First-principles data

Q: What does r2SCAN give for an In atom (bonded to 6 O; 3.26 Å from the defect) at an O vacancy holding one H (charge -1; as H on metal; the missing O was bonded to 1 In and 2 Ga; nearest metals Ga at 1.9 Å, Ga at 2.0 Å, In at 2.3 Å, In at 3.0 Å and Zn at 3.5 Å) in amorphous indium gallium zinc oxide with an atomic ratio of In:Ga:Zn = 2:1:1 (remark: not checked against measurements; a learned potential made the glass; it may ionize in a larger cell; metals trap two of the electrons, and in HSE06 such forms are almost never as stable as charge +1; without the cell's charged background, about 0.2 eV higher per unit of positive charge; with the core hole its sign may differ)?
A: The In 1s binding energy shift in the initial-state approximation, relative to the In mean in the pristine film is 0.12 eV and the initial-state contribution to the In 1s binding energy shift, referenced to the same atom with no defect present is 0.11 eV.

Q: What does r2SCAN give for an In atom (bonded to 5 O; 3.75 Å from the defect) at an O vacancy holding two H (charge +2; as one H on metal and a hydroxyl; the missing O was bonded to 3 In and 1 Zn; nearest metals In at 2.1 Å, In at 2.1 Å, In at 2.6 Å, Zn at 2.9 Å and In at 3.2 Å) in amorphous In-Zn-O with In:Zn = 2:1 (remark: not checked against measurements; a learned potential made the glass; without the cell's charged background, about 0.2 eV higher per unit of positive charge; with the core hole its sign may differ)?
A: The In 1s binding energy shift in the initial-state approximation, relative to the In mean in the pristine film is -0.19 eV and the initial-state contribution to the In 1s binding energy shift, referenced to the same atom with no defect present is -0.04 eV.